According to PBEsol, with HSE06's band energies, zinc-blende BeS (F-43m) (carriers: holes, level: full, length: 16, thickness: 5, oxide: 1, gates: 2, supply: 0.7, off: -8) has a pFET subthreshold swing of 66 mV per decade, a DIBL (p-type device) of 32 mV/V and a longitudinal hole mobility μp in the channel of 141 cm²/Vs. At the r2SCAN level, a LiOsGe4(0 0 1) slab (I4/mcm) shows a γ_surf of 0.71 J/m^2. According to G₀W₀@r2SCAN, CuAsTe (Pnma) has a τe at 2 eV (G₀W₀) of 8.9 fs, a G0W0 electron inelastic mean free path at 2 eV of 3.1 nm, a G0W0 electron inelastic mean free path at 5 eV of 1.6 nm, a τh at 2 eV (G₀W₀) of 6.0 fs and an inelastic scattering length of holes at 2 eV in the G0W0 approximation of 1.69 nm. According to PBEsol, Mg2VRh5B2 (P4/mbm) (remark: the magnetic order is undecided) has a max. atomic moment of 0.38 μB, a magnetic polarization J of 0.00 T, a magnitude of the spin polarisation P at the Fermi energy of 0.00 % and a ferromagnetic stabilization energy relative to the lowest competing magnetic order of -2 meV per magnetic atom.